Simulation summary

We ran HISS on Si on Hf's site near the interface of monoclinic HfO2(001) on amorphous SiO2 (1.3 Å into the monoclinic HfO2 from interface 1, at a site bonded to 7 O) (remark: one site in one model; the same calculation in HSE06 missed its lab check) and found that its effective correlation energy U_eff at charge state 0 is 4.76 eV and its effective correlation energy U_eff at charge state -1 is -0.56 eV. We ran DFT (r2SCAN) on interstitial O near the orthorhombic Hf0.5Zr0.5O2(100)/amorphous Al2O3 interface (0.6 Å into the orthorhombic Hf0.5Zr0.5O2 from interface 1, bonded to 1 Al + 1 Hf + 1 O + 1 Zr at charge +2, bonded to 1 Al + 1 Hf + 1 Zr at charge -2) (remark: one site in one model; the defect moves or rebonds away from this site; the same calculation in HSE06 missed its lab check) and found that its effective correlation energy U_eff at charge state +1 is -0.13 eV, its effective correlation energy U_eff at charge state 0 is 1.30 eV and its effective correlation energy U_eff at charge state -1 is -0.31 eV. When oxygen interstitial near the heterointerface of an amorphous Al2O3 film on amorphous In3GaZn2O8 (3.6 Å into the amorphous Al2O3 from interface 1, bonded to 1 Al + 1 In + 1 O at charge +1, bonded to 3 Al at charge -2) is calculated with HISS (remark: one site in one model; not converged with the cell's size; the same calculation in HSE06 missed its lab check), the effective correlation energy U_eff at charge state -1 is -0.20 eV. We ran hybrid DFT (HSE06) on an Al vacancy in the near-interface region of Si3N4 on polar-face Al0.25Ga0.75N (3.2 Å into the Al0.25Ga0.75N from interface 1, the metal face, (0001), of Al0.25Ga0.75N against Si3N4, at a site bonded to 4 N) (remark: one site in one model; a nearby site is lower; a lower state of another sort isn't counted; the defect moves or rebonds away from this site; this method missed its lab check) and found that its effective correlation energy U_eff at charge state -2 is 0.44 eV. When an O vacancy near the interface of Al2O3 on As-terminated In0.5Ga0.5As(001) (3.6 Å into the amorphous Al2O3 from interface 2, the lower As-terminated (001) face of In0.5Ga0.5As against Al2O3, at a site bonded to 3 Al) is calculated with HISS (remark: one site in one model; includes a wider rearrangement of the stack; not converged with the cell's size; a lower structure may be missing; the same calculation in HSE06 missed its lab check), the effective correlation energy U_eff at charge state +1 is -1.58 eV. When N-vacancy defect near the interface of an amorphous Al2O3 film on amorphous Si3N4 (4.1 Å into the amorphous Si3N4 from interface 2, at a site bonded to 2 Si) is calculated with HISS (remark: one site in one model; its rebonding leaves an atom further out short of a bond; the same calculation in HSE06 missed its lab check), the effective correlation energy U_eff at charge state +1 is 2.98 eV. When interstitial carbon near the 4H-SiC(11-20)/SiO2 interface (1.3 Å into the amorphous SiO2 from interface 2, bonded to 1 C + 1 H + 1 O + 1 Si at charge +2, bonded to 1 O + 2 Si at charge -2) is calculated with HISS (remark: one site in one model; includes a wider rearrangement of the stack; the defect moves or rebonds away from this site; the same calculation in HSE06 missed its lab check), the effective correlation energy U_eff at charge state 0 is 4.35 eV and the effective correlation energy U_eff at charge state -1 is -0.60 eV. When a vacant O site near the interface of orthorhombic-phase HfO2(100) on amorphous Al2O3 (4.2 Å into the amorphous Al2O3 from interface 1, at a site bonded to 3 Al) is calculated with TASK (remark: one site in one model; not converged with the cell's size; a lower structure may be missing; the same calculation in HSE06 missed its lab check), the effective correlation energy U_eff at charge state +1 is -0.68 eV. When an O vacancy near the interface of a Hf0.5Zr0.5O2 and SiO2 bilayer on Si(001), Hf0.5Zr0.5O2 outermost (4.6 Å into the amorphous Hf0.5Zr0.5O2 from interface 2, the first interface of SiO2 with Hf0.5Zr0.5O2, at a site bonded to 2 Hf + 1 Zr) is calculated with hybrid DFT (HSE06) (remark: one site in one model; a nearby site is lower; a lower state of another sort isn't counted; not converged with the cell's size; a lower structure may be missing; this method missed its lab check), the effective correlation energy U_eff at charge state +1 is -0.01 eV. When interstitial H near the orthorhombic Hf0.5Zr0.5O2(100)/amorphous SiO2 interface (6.2 Å into the orthorhombic Hf0.5Zr0.5O2 from interface 2, bonded to 1 O at charge +1, bonded to 1 Hf + 1 Zr at charge -1) is calculated with DFT (r2SCAN) (remark: one site in one model; the H stays a proton, with its electrons on the stack's own atoms; its depth differs with its charge; the same calculation in HSE06 missed its lab check), the effective correlation energy U_eff at charge state 0 is -2.69 eV. We ran DFT (r2SCAN) on an oxygen vacancy close to the interface between amorphous SiO2 and (-201) β-Ga2O3 (3.7 Å into the β-Ga2O3 from interface 1, at a site bonded to 3 Ga) (remark: one site in one model; a nearby site is lower; a lower state of another sort isn't counted; not converged with the cell's size; the same calculation in HSE06 missed its lab check) and found that its effective correlation energy U_eff at charge state +1 is -0.58 eV. We ran HISS on gallium interstitial near the heterointerface of an amorphous Al2O3 film on amorphous InGaZn4O7 (4.6 Å into the amorphous Al2O3 from interface 2, bonded to 4 O at charge +3, bonded to 1 O at charge +1) (remark: one site in one model; includes a wider rearrangement of the stack; the defect moves or rebonds away from this site; not converged with the cell's size; its depth differs with its charge; the same calculation in HSE06 missed its lab check) and found that its effective correlation energy U_eff at charge state +2 is -3.02 eV. We ran HISS on interstitial H near the HfO2/GaAs(001) interface, the GaAs being Ga-terminated (0.1 Å into the amorphous HfO2 from interface 2, the lower cation-terminated (001) face of GaAs against HfO2, bonded to 1 O at charge +1, bonded to 1 Ga + 1 Hf at charge -1) (remark: one site in one model; the H stays a proton, with its electrons on the stack's own atoms; the same calculation in HSE06 missed its lab check) and found that its effective correlation energy U_eff at charge state 0 is -0.97 eV. We ran hybrid DFT (HSE06) on interstitial O near the Al2O3/Al0.25Ga0.75N(0001) interface (4.8 Å into the Al0.25Ga0.75N from interface 1, the Ga face, (0001), of Al0.25Ga0.75N against Al2O3, bonded to 2 Al + 2 Ga at charge +2, bonded to 3 Al at charge -2) (remark: one site in one model; includes a wider rearrangement of the stack; the defect moves or rebonds away from this site; this method missed its lab check) and found that its effective correlation energy U_eff at charge state +1 is -0.46 eV, its effective correlation energy U_eff at charge state 0 is 2.71 eV and its effective correlation energy U_eff at charge state -1 is -1.10 eV. When an S vacancy near the interface of a-Al2O3 on ML MoS2 (1.5 Å into the monolayer MoS2 from interface 1, at a site bonded to 3 Mo) is calculated with HSE06+D3(BJ) (remark: one site in one model; a broken-symmetry spin state; this method missed its lab check), the effective correlation energy U_eff at charge state 0 is 1.28 eV and the effective correlation energy U_eff at charge state -1 is 0.66 eV. We ran DFT (r2SCAN) on an Al vacancy near the interface of SiO2 on the polar faces of Al0.25Ga0.75N (5.8 Å into the Al0.25Ga0.75N from interface 1, the metal face, (0001), of Al0.25Ga0.75N against SiO2, at a site bonded to 4 N) (remark: one site in one model; not converged with the cell's size; the same calculation in HSE06 missed its lab check) and found that its effective correlation energy U_eff at charge state -1 is 0.32 eV. We ran DFT (r2SCAN) on Ga vacancy (V_Ga) near the heterojunction of pseudomorphic Al0.25Ga0.75N with GaN(0001) (4.2 Å into the Al0.25Ga0.75N from interface 1, the Ga face, (0001), of GaN against Al0.25Ga0.75N, at a site bonded to 4 N) (remark: one site in one model; the defect moves or rebonds away from this site; not converged with the cell's size; the same calculation in HSE06 missed its lab check) and found that its effective correlation energy U_eff at charge state +3 is 0.87 eV. We ran TASK on Zn on Si's site near the interface of amorphous SiO2 on amorphous InGaZnO4 (model 2) (1.6 Å into the amorphous SiO2 from interface 2, at a site bonded to 4 O) (remark: one site in one model; includes a wider rearrangement of the stack; not converged with the cell's size; the same calculation in HSE06 missed its lab check) and found that its effective correlation energy U_eff at charge state -1 is -0.88 eV. When interstitial O near the SiO2/Si0.5Ge0.5(001) interface, with Si0.5Ge0.5 strained to match Si (0.8 Å into the Si0.5Ge0.5 from interface 2, bonded to 2 Si at charge 0, bonded to 2 Si at charge -2) is calculated with hybrid DFT (HSE06) (remark: one site in one model; the defect moves or rebonds away from this site; not converged with the cell's size; its depth differs with its charge; this method missed its lab check), the effective correlation energy U_eff at charge state -1 is -2.37 eV. When an O vacancy near the interface of SiO2 on relaxed Si0.75Ge0.25(001) (3.1 Å into the amorphous SiO2 from interface 1, at a site bonded to 2 Si) is calculated with hybrid DFT (HSE06) (remark: one site in one model; not converged with the cell's size; this method missed its lab check), the effective correlation energy U_eff at charge state +1 is -1.95 eV. When In-on-Hf substitutional defect near the amorphous HfO2/amorphous InGaZn4O7 heterointerface (6.0 Å into the amorphous HfO2 from interface 2, at a site bonded to 6 O) is calculated with DFT (r2SCAN) (remark: one site in one model; involves a charge at which the stack's own anions bond to each other; the same calculation in HSE06 missed its lab check), the effective correlation energy U_eff at charge state 0 is -0.48 eV. When In_P near the Al2O3/In-terminated InP(001) interface (7.8 Å into the InP from interface 2, the lower cation-terminated (001) face of InP against Al2O3, at a site bonded to 4 In) is calculated with DFT (r2SCAN) (remark: one site in one model; includes a wider rearrangement of the stack; the same calculation in HSE06 missed its lab check), the effective correlation energy U_eff at charge state +2 is 0.37 eV. We ran hybrid DFT (HSE06) on an O vacancy near the interface of an Al2O3 and SiO2 bilayer on Si(001), Al2O3 outermost (1.4 Å into the amorphous SiO2 from interface 4, the lower (001) face of Si against SiO2, at a site bonded to 2 Si) (remark: one site in one model; this method missed its lab check) and found that its effective correlation energy U_eff at charge state 0 is 2.07 eV. When O at an interstitial site in amorphous In-Ga-Zn oxide (In:Ga:Zn = 5:1:3 at. ratio) (at a site where it rests at charge 0 as a peroxide ion, with O bonded to Zn at 1.97 Å, In at 2.35 Å, and O bonded to In at 2.11 Å, In at 2.16 Å) is calculated with hybrid DFT (HSE06) (remark: a learned potential made the glass; not checked against measurements, and a related check on crystals missed; a single hole may be bound too weakly; one site in one model), the effective correlation energy U_eff is -0.62 eV. When H_i close to the Si(001)–Si2N2O boundary (0.5 Å into the Si from interface 1, bonded to 1 Si at charge +1, bonded to 1 Si at charge -1) is calculated with hybrid DFT (HSE06) (remark: one site in one model; includes a wider rearrangement of the stack; not converged with the cell's size; this method missed its lab check), the effective correlation energy U_eff at charge state 0 is -0.57 eV. We ran hybrid DFT (HSE06) on O-vacancy defect near the interface of an amorphous La2O3 film on amorphous HfO2 (5.4 Å into the amorphous HfO2 from interface 1, at a site bonded to 3 Hf) (remark: one site in one model; the carrier is trapped on other atoms nearby; this method missed its lab check) and found that its effective correlation energy U_eff at charge state -1 is -0.78 eV. When a near-interface Si vacancy in Si4O5N2/Si(001) (1.0 Å into the Si from interface 1, at a site bonded to 1 O + 3 Si) is calculated with hybrid DFT (HSE06) (remark: one site in one model; a nearby site is lower; a lower state of another sort isn't counted; not converged with the cell's size; this method missed its lab check), the effective correlation energy U_eff at charge state -1 is 0.08 eV. We ran hybrid DFT (HSE06) on an O vacancy near the interface of Al2O3 on Ge(001) (6.0 Å into the amorphous Al2O3 from interface 1, the upper (001) face of Ge against Al2O3, at a site bonded to 3 Al) (remark: one site in one model; includes a wider rearrangement of the stack; not converged with the cell's size; a lower structure may be missing; this method missed its lab check) and found that its effective correlation energy U_eff at charge state +1 is -2.27 eV. When a near-interface Si vacancy in Al2O3/Si(001) (8.6 Å into the Si from interface 2, the lower (001) face of Si against Al2O3, at a site bonded to 4 Si) is calculated with DFT (r2SCAN) (remark: one site in one model; a nearby site is lower; a lower state of another sort isn't counted; a broken-symmetry spin state; the same calculation in HSE06 missed its lab check), the effective correlation energy U_eff at charge state +1 is 0.44 eV. We ran DFT (r2SCAN) on oxygen vacancy near the SiO2/GaN(1-100) interface (2.3 Å into the amorphous SiO2 from interface 1, at a site bonded to 2 Si) (remark: one site in one model; the same calculation in HSE06 missed its lab check) and found that its effective correlation energy U_eff at charge state +1 is -0.82 eV. When nitrogen substituting for oxygen in amorphous gallium zinc oxide with Ga:Zn = 1:5 (at an O site originally bonded to Zn at 1.85 Å, Zn at 1.94 Å, Zn at 2.02 Å, Zn at 2.44 Å) is calculated with hybrid DFT (HSE06) (remark: a learned potential made the glass; not checked against measurements, and a related check on crystals missed; a single hole may be bound too weakly; one site in one model; includes a lasting rearrangement of the glass), the effective correlation energy U_eff is -0.22 eV. When interstitial O near the interface of amorphous HfO2 on amorphous In2O3 (6.8 Å into the amorphous In2O3 from interface 1, bonded to 1 In + 2 O at charge +2, bonded to 4 In at charge -2) is calculated with HISS (remark: one site in one model; the defect moves or rebonds away from this site; its depth differs with its charge; the same calculation in HSE06 missed its lab check), the effective correlation energy U_eff at charge state +1 is -0.69 eV.